Relaxed structures from a DFT study of these cases:
- Hf(NO3)4 adsorbed on a full inhibitor layer of bis(dimethylamino)dimethylsilane (bound by SiMe2(NMe2)2 + H* → SiC4H12N* + C2H7N; 1.7 per nm²) on amorphous HfO2 with 6.7 OH per nm²
- the reaction O-H* + Hf(NO3)4 → O-Hf(NO3)3* + HNO3 at a full inhibitor layer of bis(dimethylamino)dimethylsilane (bound by SiMe2(NMe2)2 + H* → SiC4H12N* + C2H7N; 1.7 per nm²) on amorphous HfO2 with 6.7 OH per nm²
- the reaction O-[C4H12NSi]* + Hf(NO3)4 → O-Hf(NO3)3* + [C4H12NSi]NO3 at a full inhibitor layer of bis(dimethylamino)dimethylsilane (bound by SiMe2(NMe2)2 + H* → SiC4H12N* + C2H7N; 1.7 per nm²) on amorphous HfO2 with 6.7 OH per nm²
- Hf(NO3)4 adsorbed on a full inhibitor layer of bis(dimethylamino)dimethylsilane (bound by SiMe2(NMe2)2 + H* → SiC4H12N* + C2H7N; 1.7 per nm²), less one molecule per cell, on amorphous HfO2 with 6.7 OH per nm²
- the reaction Hf(NO3)4 → Hf(NO3)3* + NO3* at a full inhibitor layer of bis(dimethylamino)dimethylsilane (bound by SiMe2(NMe2)2 + H* → SiC4H12N* + C2H7N; 1.7 per nm²), less one molecule per cell, on amorphous HfO2 with 6.7 OH per nm²
- the reaction O-H* + Hf(NO3)4 → O-Hf(NO3)3* + HNO3 at a full inhibitor layer of bis(dimethylamino)dimethylsilane (bound by SiMe2(NMe2)2 + H* → SiC4H12N* + C2H7N; 1.7 per nm²), less one molecule per cell, on amorphous HfO2 with 6.7 OH per nm²
- the reaction O-[C4H12NSi]* + Hf(NO3)4 → O-Hf(NO3)3* + [C4H12NSi]NO3 at a full inhibitor layer of bis(dimethylamino)dimethylsilane (bound by SiMe2(NMe2)2 + H* → SiC4H12N* + C2H7N; 1.7 per nm²), less one molecule per cell, on amorphous HfO2 with 6.7 OH per nm²

They can include metastable forms and reference structures, such as a clean host or a free molecule. Learned potentials proposed many of the starting structures, and made any amorphous part.

A slab (C4H25Hf29N5O75Si), relaxed in r2SCAN+rVV10 with the first 49 atoms held:
139
Lattice="11.0452 0 0 -0.3012 10.8186 0 0 0 30" pbc="T T F"
H 3.936 6.808 6
O 4.147 7.473 6.655
H 0.503 1.544 7.021
H 2.618 3.776 7.005
O 1.034 0.885 7.479
O 1.971 3.436 7.627
H 6.892 8.544 7.691
O 1.544 9.102 7.87
O 9.528 8.735 8.066
Hf 3.057 7.979 8.209
H 4.377 10.627 8.22
O 2.018 6.307 8.3
O 4.565 9.685 8.312
O 6.901 8.257 8.61
Hf -0.088 9.996 8.559
O 10.165 4.413 8.75
Hf 2.333 1.742 8.914
O 4.261 1.958 8.916
Hf 1.026 4.792 8.981
H 6.879 6.044 8.958
O 9.872 0.572 9.287
O 6.962 5.309 9.578
O 7.571 2.533 9.751
Hf 8.725 8.243 9.782
O 1.72 0.124 9.932
Hf 5.617 9.168 10.042
O 1.548 3.061 10.13
Hf 8.717 4.309 10.109
O 3.958 7.954 10.117
Hf 5.618 2.347 10.356
O 9.403 6.454 10.389
O 10.53 9.066 10.431
O 5.564 0.263 10.567
Hf 8.797 1.012 10.78
O 7.66 9.826 10.836
O 0.983 5.385 10.872
O 5.046 4.194 10.951
O 6.887 7.56 10.973
O 9.74 2.813 11.216
Hf 6.206 5.764 11.69
O 1.466 8.172 11.661
Hf 0.733 10.249 11.7
Hf -0.152 6.857 11.828
Hf 0.517 3.438 11.92
O 7.726 4.499 11.956
O 4.279 2.079 12.061
O 6.846 1.814 12.203
Hf 3.387 7.977 12.179
O 5.192 9.052 12.168
O 9.956 0.165 12.258
O 0.982 1.475 12.328
O 4.165 6.113 12.35
O 2.797 10.161 12.545
Hf 5.186 0.3 12.647
O 10.267 5.055 12.581
Hf 4.034 3.971 12.752
O 9.428 8.094 12.802
Hf 7.384 8.718 12.764
O 2.1 3.884 13.145
O 6.737 6.898 13.475
O 6.695 10.472 13.53
Hf 7.456 3.119 13.616
O 5.761 4.277 13.613
O 0.453 9.913 13.719
Hf 10.771 1.068 13.978
O 0.458 6.783 13.964
O -0.053 3.182 14.132
O 8.858 1.747 14.233
O 3.062 8.132 14.279
O 4.398 0.226 14.498
Hf 10.179 5.14 14.564
Hf 10.152 8.621 14.75
Hf 2.254 10.158 14.749
O 8.262 4.7 14.806
H 5.755 4.881 14.929
O 7.932 8.77 14.853
O 1.6 1.238 15.018
O 6.542 1.899 15.085
Hf 1.843 3.302 15.115
O 2.983 5.158 15.14
Hf 7.924 0.176 15.217
O 3.863 2.88 15.241
O 9.629 10.513 15.342
Hf 7.399 6.72 15.388
Hf 1.972 6.933 15.396
O 9.447 6.845 15.529
O 5.817 5.332 15.853
O 0.967 8.663 15.854
Hf 4.924 1.346 16.117
O 0.506 4.872 16.077
O 6.133 10.652 16.645
O 10.609 2.165 16.673
O 3.112 10.687 16.675
Hf 4.179 4.648 16.831
O 6.575 7.698 16.924
H 6.027 9.715 16.902
O 8.535 1.613 17.091
O 3.065 6.523 17.143
N 9.494 2.372 17.194
O 2.19 3.582 17.334
H 2.553 10.786 17.459
O 4.856 2.77 17.606
H 6.034 7.204 17.553
H 2.393 2.756 17.869
O 9.368 3.446 17.873
O 9.677 5.871 17.979
H 3.112 6.938 18.009
Hf 0.337 4.372 18.088
N 10.405 6.899 18.162
O 9.997 8.018 18.214
O 0.617 6.594 18.273
H 5.2 2.872 18.635
O 4.819 5.318 18.605
O 2.185 1.384 18.663
H 7.854 5.067 19.114
N 1.036 1.364 19.178
O 0.362 2.474 19.207
O 0.551 0.374 19.659
H 7.614 2.822 19.682
O 1.784 4.705 19.747
H 7.358 6.576 19.858
H 6.69 1.351 20.002
N 5.553 3.12 20.03
Si 5.565 4.915 19.996
C 7.319 5.488 19.963
O 10.735 4.855 20.187
C 6.81 2.402 20.282
H 4.33 1.461 20.469
H 3.511 3.026 20.55
N 0.882 4.883 20.656
C 4.443 2.506 20.772
H 7.869 5.221 20.869
H 7.099 2.442 21.338
H 4.707 6.687 21.442
H 3.636 5.291 21.541
C 4.679 5.594 21.476
O 1.141 5.051 21.808
H 4.612 2.538 21.854
H 5.182 5.288 22.397

A slab (C4H24Hf29N4O72Si), relaxed in r2SCAN+rVV10 with the first 49 atoms held:
134
Lattice="11.0452 0 0 -0.3012 10.8186 0 0 0 30" pbc="T T F"
H 3.936 6.808 6
O 4.147 7.473 6.655
H 0.503 1.544 7.021
H 2.618 3.776 7.005
O 1.034 0.885 7.479
O 1.971 3.436 7.627
H 6.892 8.544 7.691
O 1.544 9.102 7.87
O 9.528 8.735 8.066
Hf 3.057 7.979 8.209
H 4.377 10.627 8.22
O 2.018 6.307 8.3
O 4.565 9.685 8.312
O 6.901 8.257 8.61
Hf -0.088 9.996 8.559
O 10.165 4.413 8.75
Hf 2.333 1.742 8.914
O 4.261 1.958 8.916
Hf 1.026 4.792 8.981
H 6.879 6.044 8.958
O 9.872 0.572 9.287
O 6.962 5.309 9.578
O 7.571 2.533 9.751
Hf 8.725 8.243 9.782
O 1.72 0.124 9.932
Hf 5.617 9.168 10.042
O 1.548 3.061 10.13
Hf 8.717 4.309 10.109
O 3.958 7.954 10.117
Hf 5.618 2.347 10.356
O 9.403 6.454 10.389
O 10.53 9.066 10.431
O 5.564 0.263 10.567
Hf 8.797 1.012 10.78
O 7.66 9.826 10.836
O 0.983 5.385 10.872
O 5.046 4.194 10.951
O 6.887 7.56 10.973
O 9.74 2.813 11.216
Hf 6.206 5.764 11.69
O 1.466 8.172 11.661
Hf 0.733 10.249 11.7
Hf -0.152 6.857 11.828
Hf 0.517 3.438 11.92
O 7.726 4.499 11.956
O 4.279 2.079 12.061
O 6.846 1.814 12.203
Hf 3.387 7.977 12.179
O 5.192 9.052 12.168
O 9.967 0.171 12.254
O 0.99 1.489 12.329
O 4.166 6.114 12.345
O 2.789 10.165 12.539
Hf 5.181 0.301 12.648
O 10.264 5.051 12.571
Hf 4.025 3.967 12.771
O 9.415 8.095 12.791
Hf 7.386 8.719 12.752
O 2.086 3.969 13.217
O 6.736 6.899 13.47
O 6.709 10.475 13.512
Hf 7.45 3.124 13.608
O 5.762 4.291 13.606
O 0.44 9.9 13.714
O 0.415 6.818 13.937
Hf 10.779 1.067 13.981
O 8.864 1.751 14.214
O -0.061 3.176 14.154
O 3.006 8.107 14.268
O 4.422 0.129 14.508
Hf 10.161 5.125 14.544
Hf 10.133 8.616 14.746
Hf 2.252 10.104 14.732
O 8.253 4.689 14.784
O 7.936 8.779 14.844
O 1.621 1.214 14.989
H 5.803 4.886 14.971
O 6.543 1.876 15.056
Hf 7.929 0.192 15.183
O 3.882 2.863 15.151
Hf 1.84 3.25 15.181
O 3.15 5.293 15.285
Hf 7.381 6.719 15.365
Hf 1.87 6.861 15.374
O 9.627 10.522 15.355
O 9.418 6.83 15.532
O 0.609 5.017 15.934
O 5.891 5.292 15.904
O 0.955 8.66 15.861
Hf 4.943 1.306 16.106
O 10.846 2.168 16.679
O 3.083 10.69 16.692
O 6.189 10.664 16.665
Hf 4.237 4.403 16.805
O 6.473 7.768 16.838
H 6.095 9.706 16.865
O 8.72 2.028 17.113
N 9.787 2.636 17.135
O 2.285 3.629 17.226
H 5.849 7.263 17.373
H 2.459 10.783 17.418
O 5.018 2.688 17.546
O 2.064 6.448 17.52
O 9.82 3.826 17.64
Hf 0.829 4.768 18.001
O 10.261 6.431 18.047
H 2.249 7.113 18.189
O 4.736 5.398 18.492
H 7.884 5.499 18.599
H 5.683 3.028 18.888
N 10.565 6.833 19.217
H 8.033 3.323 19.324
H 7.331 7.005 19.317
C 7.397 5.927 19.479
O 0.409 3.263 19.569
O 2.256 4.331 19.815
Si 5.718 5.209 19.754
O 0.45 6.129 19.772
O 10.053 7.772 19.756
N 5.988 3.36 19.871
H 7.413 1.816 20.016
C 7.383 2.903 20.087
N 1.478 3.44 20.275
H 8.052 5.763 20.339
H 5.129 1.593 20.632
H 4.046 3.001 20.62
C 5.063 2.668 20.801
H 7.725 3.209 21.075
O 1.702 2.806 21.272
C 4.961 5.765 21.348
H 4.847 6.851 21.316
H 3.972 5.334 21.503
H 5.336 2.892 21.832
H 5.591 5.529 22.209

A slab (C4H25Hf29N5O75Si), relaxed in r2SCAN+rVV10 with the first 49 atoms held:
139
Lattice="11.0452 0 0 -0.3012 10.8186 0 0 0 30" pbc="T T F"
H 3.936 6.808 6
O 4.147 7.473 6.655
H 0.503 1.544 7.021
H 2.618 3.776 7.005
O 1.034 0.885 7.479
O 1.971 3.436 7.627
H 6.892 8.544 7.691
O 1.544 9.102 7.87
O 9.528 8.735 8.066
Hf 3.057 7.979 8.209
H 4.377 10.627 8.22
O 2.018 6.307 8.3
O 4.565 9.685 8.312
O 6.901 8.257 8.61
Hf -0.088 9.996 8.559
O 10.165 4.413 8.75
Hf 2.333 1.742 8.914
O 4.261 1.958 8.916
Hf 1.026 4.792 8.981
H 6.879 6.044 8.958
O 9.872 0.572 9.287
O 6.962 5.309 9.578
O 7.571 2.533 9.751
Hf 8.725 8.243 9.782
O 1.72 0.124 9.932
Hf 5.617 9.168 10.042
O 1.548 3.061 10.13
Hf 8.717 4.309 10.109
O 3.958 7.954 10.117
Hf 5.618 2.347 10.356
O 9.403 6.454 10.389
O 10.53 9.066 10.431
O 5.564 0.263 10.567
Hf 8.797 1.012 10.78
O 7.66 9.826 10.836
O 0.983 5.385 10.872
O 5.046 4.194 10.951
O 6.887 7.56 10.973
O 9.74 2.813 11.216
Hf 6.206 5.764 11.69
O 1.466 8.172 11.661
Hf 0.733 10.249 11.7
Hf -0.152 6.857 11.828
Hf 0.517 3.438 11.92
O 7.726 4.499 11.956
O 4.279 2.079 12.061
O 6.846 1.814 12.203
Hf 3.387 7.977 12.179
O 5.192 9.052 12.168
O 9.981 0.143 12.28
O 0.996 1.463 12.357
O 4.188 6.136 12.37
O 2.789 10.165 12.523
Hf 5.267 0.338 12.626
O 10.276 5.07 12.578
O 9.368 8.083 12.703
Hf 7.355 8.753 12.749
Hf 4.046 3.948 12.833
O 2.09 3.96 13.15
O 6.756 6.913 13.479
Hf 7.504 3.109 13.629
O 5.823 4.283 13.613
O 6.678 10.476 13.594
O 0.437 9.899 13.779
O 0.352 6.917 13.946
Hf 10.833 1.072 14.014
O -0.067 3.161 14.034
O 8.882 1.606 14.204
O 2.88 8.165 14.304
O 4.393 0.358 14.401
Hf 10.187 5.139 14.558
Hf 10.083 8.522 14.621
Hf 2.368 10.205 14.623
O 8.275 4.628 14.838
O 8.012 8.844 14.791
O 1.638 1.214 15.019
H 5.785 4.829 14.976
O 6.586 1.917 15.068
O 3.856 2.931 15.067
Hf 1.821 3.311 15.139
O 3.181 5.288 15.08
Hf 7.959 0.184 15.307
Hf 7.332 6.675 15.36
Hf 1.91 6.752 15.436
O 9.369 6.811 15.538
O 0.706 5.036 15.774
O 9.746 10.316 15.807
O 5.853 5.294 15.893
Hf 4.938 1.447 16.075
O 0.662 8.577 16.138
O 10.663 2.145 16.269
O 6.3 7.868 16.608
O 3.267 10.618 16.55
O 6.106 10.715 16.642
H 5.901 9.763 16.765
Hf 4.15 4.628 16.869
O 8.635 1.69 16.959
N 9.69 2.392 17.04
O 2.32 3.536 17.198
O 2.881 6.49 17.242
H 5.644 7.464 17.187
H 2.857 10.428 17.404
O 4.957 2.845 17.478
H 1.568 3.957 17.634
Hf 10.663 9.549 17.594
H 7.754 4.635 17.78
O 9.778 3.28 17.872
O 8.977 8.204 17.927
H 2.7 6.831 18.122
H 7.719 6.341 18.301
O 8.603 10.255 18.419
O 0.191 0.755 18.471
N 8.204 9.06 18.542
O 1.552 10.237 18.505
C 7.698 5.304 18.642
O 4.84 5.386 18.622
O 0.52 7.748 18.626
H 5.635 2.935 18.842
N 1.394 0.586 18.853
H 8.598 5.147 19.238
O 7.242 8.721 19.163
H 7.972 2.708 19.38
O 2.034 1.382 19.462
Si 6.115 5.061 19.546
N 5.974 3.227 19.826
N 0.18 8.077 19.824
O 10.57 9.176 19.87
H 7.023 1.424 20.148
C 7.223 2.497 20.14
H 3.967 3.393 20.448
H 4.682 1.788 20.671
C 4.87 2.859 20.742
O 0.459 7.426 20.788
H 7.593 2.801 21.12
H 6.245 6.939 21.085
C 6.043 5.872 21.207
H 5.061 5.77 21.671
H 5.136 3.117 21.767
H 6.796 5.475 21.891

A slab (C4H25Hf29N5O75Si), relaxed in r2SCAN+rVV10 with the first 49 atoms held:
139
Lattice="11.0452 0 0 -0.3012 10.8186 0 0 0 30" pbc="T T F"
H 3.936 6.808 6
O 4.147 7.473 6.655
H 0.503 1.544 7.021
H 2.618 3.776 7.005
O 1.034 0.885 7.479
O 1.971 3.436 7.627
H 6.892 8.544 7.691
O 1.544 9.102 7.87
O 9.528 8.735 8.066
Hf 3.057 7.979 8.209
H 4.377 10.627 8.22
O 2.018 6.307 8.3
O 4.565 9.685 8.312
O 6.901 8.257 8.61
Hf -0.088 9.996 8.559
O 10.165 4.413 8.75
Hf 2.333 1.742 8.914
O 4.261 1.958 8.916
Hf 1.026 4.792 8.981
H 6.879 6.044 8.958
O 9.872 0.572 9.287
O 6.962 5.309 9.578
O 7.571 2.533 9.751
Hf 8.725 8.243 9.782
O 1.72 0.124 9.932
Hf 5.617 9.168 10.042
O 1.548 3.061 10.13
Hf 8.717 4.309 10.109
O 3.958 7.954 10.117
Hf 5.618 2.347 10.356
O 9.403 6.454 10.389
O 10.53 9.066 10.431
O 5.564 0.263 10.567
Hf 8.797 1.012 10.78
O 7.66 9.826 10.836
O 0.983 5.385 10.872
O 5.046 4.194 10.951
O 6.887 7.56 10.973
O 9.74 2.813 11.216
Hf 6.206 5.764 11.69
O 1.466 8.172 11.661
Hf 0.733 10.249 11.7
Hf -0.152 6.857 11.828
Hf 0.517 3.438 11.92
O 7.726 4.499 11.956
O 4.279 2.079 12.061
O 6.846 1.814 12.203
Hf 3.387 7.977 12.179
O 5.192 9.052 12.168
O 9.954 0.142 12.293
O 0.975 1.458 12.342
O 4.173 6.119 12.343
O 2.791 10.168 12.538
Hf 5.225 0.332 12.642
O 10.313 5.069 12.62
O 9.368 8.072 12.711
Hf 7.345 8.755 12.745
Hf 4.029 3.986 12.793
O 2.094 3.867 13.179
O 6.7 6.938 13.471
Hf 7.484 3.096 13.629
O 5.787 4.23 13.619
O 6.666 10.474 13.599
O 0.433 9.892 13.744
Hf 10.838 1.061 14.005
O 0.359 6.921 13.957
O -0.077 3.148 14.081
O 8.89 1.617 14.249
O 2.948 8.132 14.252
O 4.389 0.303 14.457
Hf 10.194 5.118 14.617
Hf 10.099 8.518 14.609
O 8.221 4.74 14.675
Hf 2.333 10.145 14.668
O 8.021 8.84 14.779
O 1.644 1.184 15.004
H 5.81 4.802 14.972
O 3.248 5.242 15.008
O 6.564 1.87 15.073
Hf 1.832 3.278 15.192
Hf 7.968 0.148 15.297
O 3.869 2.884 15.269
Hf 7.357 6.66 15.339
Hf 1.985 6.719 15.379
O 9.398 6.83 15.593
O 0.79 5.05 15.749
O 9.792 10.315 15.79
O 5.898 5.263 15.886
O 0.876 8.707 15.995
Hf 4.949 1.366 16.117
O 10.732 2.133 16.398
O 3.242 10.577 16.614
N 9.599 2.613 16.709
O 6.173 10.675 16.693
O 9.459 3.836 16.81
O 6.48 7.762 16.762
O 8.631 1.836 16.899
Hf 4.193 4.629 16.85
H 6.048 9.724 16.901
O 2.358 3.585 17.237
O 2.961 6.492 17.165
H 6.002 7.316 17.473
Hf -0.097 9.625 17.533
H 2.936 10.299 17.483
O 5.038 2.793 17.583
H 1.651 4.012 17.734
H 2.998 6.998 17.982
O 1.281 0.604 18.112
O 10.657 7.461 18.096
O 9.01 8.825 18.124
N 9.411 7.611 18.337
H 5.503 2.918 18.523
O 1.859 8.91 18.478
O 10.249 0.537 18.648
O 4.848 5.361 18.593
N 0.288 1.188 18.726
H 7.548 4.371 18.701
O 8.688 6.738 18.707
H 8 2.727 19.148
O 0.416 2.229 19.298
C 7.517 3.638 19.507
N 1.446 8.976 19.705
O 0.25 9.399 19.803
N 6.121 3.346 19.866
Si 5.11 4.792 20.094
H 3.038 3.444 20.271
H 6.55 1.375 20.443
H 8.088 4.025 20.358
H 6.879 6.433 20.621
O 2.13 8.661 20.635
C 6.043 2.258 20.841
C 3.504 4.243 20.854
H 2.809 5.087 20.87
H 5.003 1.998 21.038
C 5.98 6.069 21.122
H 5.324 6.927 21.291
H 6.525 2.518 21.793
H 3.614 3.893 21.883
H 6.27 5.677 22.1

A slab (C4H25Hf29N5O75Si), relaxed in r2SCAN+rVV10 with the first 49 atoms held:
139
Lattice="11.0452 0 0 -0.3012 10.8186 0 0 0 30" pbc="T T F"
H 3.936 6.808 6
O 4.147 7.473 6.655
H 0.503 1.544 7.021
H 2.618 3.776 7.005
O 1.034 0.885 7.479
O 1.971 3.436 7.627
H 6.892 8.544 7.691
O 1.544 9.102 7.87
O 9.528 8.735 8.066
Hf 3.057 7.979 8.209
H 4.377 10.627 8.22
O 2.018 6.307 8.3
O 4.565 9.685 8.312
O 6.901 8.257 8.61
Hf -0.088 9.996 8.559
O 10.165 4.413 8.75
Hf 2.333 1.742 8.914
O 4.261 1.958 8.916
Hf 1.026 4.792 8.981
H 6.879 6.044 8.958
O 9.872 0.572 9.287
O 6.962 5.309 9.578
O 7.571 2.533 9.751
Hf 8.725 8.243 9.782
O 1.72 0.124 9.932
Hf 5.617 9.168 10.042
O 1.548 3.061 10.13
Hf 8.717 4.309 10.109
O 3.958 7.954 10.117
Hf 5.618 2.347 10.356
O 9.403 6.454 10.389
O 10.53 9.066 10.431
O 5.564 0.263 10.567
Hf 8.797 1.012 10.78
O 7.66 9.826 10.836
O 0.983 5.385 10.872
O 5.046 4.194 10.951
O 6.887 7.56 10.973
O 9.74 2.813 11.216
Hf 6.206 5.764 11.69
O 1.466 8.172 11.661
Hf 0.733 10.249 11.7
Hf -0.152 6.857 11.828
Hf 0.517 3.438 11.92
O 7.726 4.499 11.956
O 4.279 2.079 12.061
O 6.846 1.814 12.203
Hf 3.387 7.977 12.179
O 5.192 9.052 12.168
O 9.967 0.171 12.258
O 0.995 1.488 12.349
O 4.178 6.118 12.344
O 2.79 10.186 12.549
Hf 5.152 0.297 12.63
O 10.29 5.04 12.594
Hf 7.384 8.699 12.744
Hf 4.041 3.968 12.819
O 9.41 8.101 12.796
O 2.076 3.966 13.157
O 6.748 6.894 13.47
O 6.693 10.463 13.49
Hf 7.494 3.141 13.588
O 5.809 4.294 13.612
O 0.449 9.913 13.733
O 0.387 6.872 13.914
Hf 10.785 1.065 13.989
O -0.065 3.155 14.21
O 3.012 8.123 14.241
O 8.858 1.73 14.261
O 4.453 0.107 14.529
Hf 10.244 5.152 14.579
O 8.302 4.702 14.818
Hf 10.155 8.611 14.754
O 7.946 8.77 14.84
Hf 2.249 10.089 14.769
H 5.816 4.885 14.93
O 3.877 2.815 14.968
Hf 7.9 0.142 15.146
O 1.551 1.233 15.088
O 6.553 1.895 15.063
Hf 1.877 3.323 15.121
O 3.242 5.251 15.063
Hf 7.456 6.706 15.376
Hf 1.917 6.816 15.353
O 9.62 10.531 15.401
O 9.491 6.842 15.625
O 0.771 5.025 15.821
O 5.904 5.339 15.854
O 0.996 8.635 15.859
Hf 4.876 1.41 16.003
O 3.124 10.746 16.699
O 6.215 10.807 16.712
Hf 4.202 4.86 16.843
H 8.329 2.411 16.962
O 6.769 7.623 17.006
H 10.091 2.22 17.064
H 6.076 9.915 17.071
O 2.539 3.522 17.186
H 9.345 3.825 17.217
O 2.901 6.561 17.175
C 9.234 2.771 17.475
O 5.169 2.98 17.455
H 2.615 10.718 17.515
H 6.227 7.14 17.643
H 6.096 3.148 17.659
H 1.856 3.941 17.724
H 3.03 7.196 17.89
O 4.99 5.635 18.535
H 8.862 5.86 18.483
H 8.231 0.684 18.888
H 10.006 0.668 18.907
N 9.158 2.589 18.911
H 10.505 5.415 18.966
O 3.996 8.039 19.242
C 9.12 1.183 19.293
C 9.472 5.491 19.312
Si 8.88 3.873 19.974
O 2.532 5.707 20.036
O 7.127 4.338 20.05
H 9.443 6.252 20.096
O 3.134 9.783 20.244
Hf 4.668 6.192 20.323
N 3.614 8.692 20.295
H 9.104 1.076 20.376
N 6.207 3.456 20.449
O 6.474 7.48 20.355
O 6.48 2.293 20.542
O 5.095 3.945 20.695
N 2.31 5.31 21.258
O 3.809 8.034 21.372
N 6.909 7.03 21.483
O 1.238 4.923 21.616
C 9.27 3.475 21.731
H 10.305 3.144 21.828
O 3.339 5.376 21.999
O 6.122 6.158 22.011
O 7.939 7.373 21.974
H 8.623 2.7 22.142
H 9.153 4.375 22.34

A slab (H13Hf29N3O72), relaxed in r2SCAN+rVV10 with the first 49 atoms held:
117
Lattice="11.0452 0 0 -0.3012 10.8186 0 0 0 30" pbc="T T F"
H 3.936 6.808 6
O 4.147 7.473 6.655
H 0.503 1.544 7.021
H 2.618 3.776 7.005
O 1.034 0.885 7.479
O 1.971 3.436 7.627
H 6.892 8.544 7.691
O 1.544 9.102 7.87
O 9.528 8.735 8.066
Hf 3.057 7.979 8.209
H 4.377 10.627 8.22
O 2.018 6.307 8.3
O 4.565 9.685 8.312
O 6.901 8.257 8.61
Hf -0.088 9.996 8.559
O 10.165 4.413 8.75
Hf 2.333 1.742 8.914
O 4.261 1.958 8.916
Hf 1.026 4.792 8.981
H 6.879 6.044 8.958
O 9.872 0.572 9.287
O 6.962 5.309 9.578
O 7.571 2.533 9.751
Hf 8.725 8.243 9.782
O 1.72 0.124 9.932
Hf 5.617 9.168 10.042
O 1.548 3.061 10.13
Hf 8.717 4.309 10.109
O 3.958 7.954 10.117
Hf 5.618 2.347 10.356
O 9.403 6.454 10.389
O 10.53 9.066 10.431
O 5.564 0.263 10.567
Hf 8.797 1.012 10.78
O 7.66 9.826 10.836
O 0.983 5.385 10.872
O 5.046 4.194 10.951
O 6.887 7.56 10.973
O 9.74 2.813 11.216
Hf 6.206 5.764 11.69
O 1.466 8.172 11.661
Hf 0.733 10.249 11.7
Hf -0.152 6.857 11.828
Hf 0.517 3.438 11.92
O 7.726 4.499 11.956
O 4.279 2.079 12.061
O 6.846 1.814 12.203
Hf 3.387 7.977 12.179
O 5.192 9.052 12.168
O 9.952 0.159 12.265
O 0.974 1.474 12.337
O 4.173 6.11 12.328
O 2.799 10.172 12.546
Hf 5.149 0.3 12.637
O 10.299 5.033 12.594
Hf 7.385 8.702 12.74
Hf 4.024 4.011 12.765
O 9.409 8.089 12.785
O 2.091 3.843 13.167
O 6.736 6.884 13.465
O 6.682 10.457 13.494
Hf 7.47 3.118 13.621
O 5.76 4.235 13.634
O 0.455 9.9 13.729
O 0.39 6.865 13.908
Hf 10.788 1.059 13.991
O -0.074 3.149 14.238
O 3.03 8.104 14.234
O 8.858 1.722 14.26
O 4.41 0.191 14.527
Hf 10.223 5.146 14.578
Hf 10.163 8.59 14.748
O 8.275 4.699 14.8
O 7.954 8.763 14.819
Hf 2.25 10.084 14.768
H 5.794 4.886 14.954
O 3.214 5.161 15.001
Hf 7.918 0.123 15.143
O 1.575 1.216 15.071
O 6.564 1.852 15.109
Hf 1.858 3.315 15.175
O 3.893 2.844 15.385
Hf 7.423 6.7 15.365
Hf 1.942 6.79 15.351
O 9.635 10.514 15.391
O 9.459 6.835 15.612
O 0.754 5.051 15.807
O 5.875 5.333 15.874
O 1.007 8.598 15.854
Hf 4.947 1.285 16.129
O 3.152 10.618 16.706
O 6.254 10.67 16.707
Hf 4.182 4.619 16.786
O 6.634 7.735 16.896
H 6.177 9.734 16.985
O 3.007 6.458 17.125
O 2.329 3.621 17.271
H 6.062 7.268 17.512
H 2.68 10.509 17.537
O 5.066 2.784 17.62
H 1.661 4.206 17.647
H 3.111 7.063 17.866
H 5.565 2.902 18.43
O 4.947 5.3 18.605
O 4.15 7.995 19.197
Hf 4.806 6.177 20.235
O 6.718 7.289 20.179
O 3.48 9.825 20.193
O 2.597 5.874 20.329
N 3.9 8.712 20.265
N 7.327 6.45 20.946
N 2.691 4.919 21.189
O 8.47 6.528 21.246
O 4.154 8.097 21.348
O 6.542 5.496 21.357
O 1.772 4.289 21.591
O 3.92 4.711 21.568
